DFT results

LAK on r2SCAN geometries gives an In atom (with a share of the trapped electrons; neighbours O at 2.04, 2.13 and 2.22 Å; nearest metal In at 2.78 Å; 2.87 Å from the defect) at interstitial H (charge -1; as a hydroxyl; nearest metals Zn at 2.3 Å, Zn at 2.6 Å, In at 2.9 Å, In at 3.0 Å and In at 3.3 Å) in low-density a-InGaZnO4 model with ρ = 5.24 g·cm⁻³ (remark: such values missed their lab check, which had only other elements; a learned potential made the glass; metals trap two of the electrons, and in HSE06 such forms are almost never as stable as charge +1) a quadrupole coupling C_Q of ¹¹⁵In of -376 MHz and a field-gradient asymmetry η of 0.83.